Simulation summary

Formula, Space group, Functional, Wavelength of the dip in R(λ) [nm], dip reflectivity R_dip [%]
Rh2PdZn9, P4/mmm, DFT (r2SCAN), 430, 37
Ga4Zn2Sc3, "C2/m, no. 12", DFT (r2SCAN), 490, 47
Sc6PTe3Se2, "C2/m, no. 12", DFT (r2SCAN), 480, 24
Zn6Au2Ti, "C2/m, no. 12", DFT (r2SCAN), 410, 59